Computed values

Compound & System & Functional & Remark & Result \\
\hline
InGaZnO4 (amorphous, quench rate = 3 K/ps) & Zn atom (neighbours O at 1.87, 1.92 and 2.01 Å; H at 1.65 Å; nearest metal Zn at 2.87 Å; 1.65 Å from the defect) at an O vacancy holding two H (charge 0; as two H on metals; the missing O was bonded to 2 In, 1 Ga and 1 Zn; nearest metals Ga at 1.7 Å, Zn at 2.0 Å, In at 2.2 Å, In at 2.6 Å and Zn at 3.3 Å) & LAK on r2SCAN geometries & such values missed their lab check; a learned potential made the glass & QCC C_Q for Zn-67 -22.1 MHz; η (EFG) 0.76 \\
gas-phase reaction [Ti(NCO)4]2 → 2 Ti(NCO)4 & - & a collision-limit estimate on r2SCAN-D4//PBE0-D3(BJ) & not checked against measurements; at the collision or kT/h limit & upper-limit estimate of log10(k∞ / s⁻¹) at T = 200 °C 13.0; upper-limit estimate of log10(k∞ / s⁻¹) at T = 300 °C 13.1 \\
SiI3N(C(CH3)(NCH(CH3)2))(CH(CH3)2)* dissociation on Si-terminated CoSi2(111) (forming SiI2N(C(CH3)(NCH(CH3)2))(CH(CH3)2)* + I*) & - & harmonic transition-state theory on RPBE//rev-vdW-DF2 & a lower, chelated state may have been missed; the reactant is unbound in this method, so this means little & decadic logarithm of the forward rate coefficient in s⁻¹ at 200 °C 7.0; decadic logarithm of the forward rate coefficient in s⁻¹ at 300 °C 8.0; decadic logarithm of the forward rate coefficient in s⁻¹ at 400 °C 8.8 \\
pair of neutral V and Sb atoms in vacuum & lowest-lying state found, measured from the free-atom dissociation limit & scalar-relativistic Hartree-Fock & not checked against measurements & pair interaction energy at an interatomic distance of 1.2 Å 78.88 eV; pair interaction energy at an interatomic distance of 1.3 Å 53.23 eV; pair interaction energy at an interatomic distance of 1.4 Å 36.37 eV; pair interaction energy at an interatomic distance of 1.5 Å 24.93 eV; pair interaction energy at an interatomic distance of 1.6 Å 17.28 eV; pair interaction energy at an interatomic distance of 1.8 Å 8.506 eV \\